Computed values

SnNiDy (space group Pnma); DFT (r2SCAN); ΔE$_{f}$ -0.71 eV/atom
RhBaO$_{2}$ (space group Cmcm); DFT (r2SCAN); ΔE$_{f}$ -1.89 eV/atom
BiAgOSe (space group Pca2$_{1}$); DFT (r2SCAN); ΔE$_{f}$ -0.71 eV/atom
Ni$_{6}$Mg$_{2}$C (space group Fm-3m); DFT (r2SCAN); ΔE$_{f}$ -0.18 eV/atom
Rh$_{2}$YSi (space group P6$_{3}$/mmc); DFT (r2SCAN); ΔE$_{f}$ -1.08 eV/atom
ZnCoGd$_{2}$As$_{2}$O$_{2}$ (space group P-4m2); DFT (r2SCAN); ΔE$_{f}$ -1.92 eV/atom
calcium sulfate hemihydrate (Ca$_{2}$(SO$_{4}$)$_{2}$·H$_{2}$O) (space group C2); DFT (r2SCAN); ΔE$_{f}$ -2.11 eV/atom
CrK$_{2}$I$_{4}$ (space group I4/mmm); r²SCAN+U+rVV10; ΔE$_{f}$ -1.15 eV/atom
Zn$_{2}$Ag$_{9}$Sr (space group I4$_{1}$/amd); DFT (r2SCAN); ΔE$_{f}$ -0.11 eV/atom
Cs5RbF6 (space group C2/m); DFT (r2SCAN); ΔE$_{f}$ -2.85 eV/atom
AuPd$_{5}$Y$_{2}$ (space group Pbam); DFT (r2SCAN); ΔE$_{f}$ -0.91 eV/atom
Nb4Co5Sb5 (space group I-4); DFT (r2SCAN); ΔE$_{f}$ -0.37 eV/atom